According to PBEsol at r2SCAN's lattice, the vacancy–H complex (V(Sn)–H(i)) in romarchite (tin(II) oxide) (charge -1, C1 but nearly Cs symmetry, local vibrational mode: the 3rd highest of 3, a bend or wag of H across its bond to O) has a harmonic frequency ω of 666 cm⁻¹.
At the r2SCAN meta-GGA level, C on As's site next to O on As's site in zinc-blende AlAs (space group F-43m) (charge 0, Cs symmetry, local vibrational mode: the 3rd highest of 12 found about its light atoms, mainly a stretch of Al-C) (remark: further local modes may be missing) shows a harmonic isotopic shift Δν relative to ¹²C on ¹³C labeling of the defect's C atom of -18.2 cm⁻¹.
At the harmonic transition-state theory on r2SCAN+rVV10//rev-vdW-DF2 level, H2* → 2 H* on MeCp-precovered Rh(111) (2.5 MeCp nm⁻²) (in-plane cell area 1.57 nm²) (remark: the same calculation in rev-vdW-DF2 missed its lab check on clean surfaces' barriers; any barrier to entering the layer is left out; no saddle, as the path falls straight to the products; the slab's lower magnetic state isn't used) shows a log10(reaction probability per collision from the gas) at 300 °C, site blocking by the layer ignored of -0.1.
According to r2SCAN on HSE06 geometries, the N–Cu complex (N(O)–Cu(i)) in monoclinic hafnium(IV) oxide (space group P2_1/c) (charge +1, spin 1/2, on the O site with 3 Hf at a mean 2.08 Å, about C1 symmetry, nucleus: Hf with 6 O at 2.05 to 2.25 Å, 1 N at 2.10 Å and 1 Cu at 2.52 Å, 2.52 Å from the atom with the most spin) has a site spin magnetisation (Voronoi-cell integration) of 0.001 electrons.